Simulation summary

When the (100) surface of Zr5Mo (C2/m) is calculated with DFT-r2SCAN, the work function is 3.17 eV.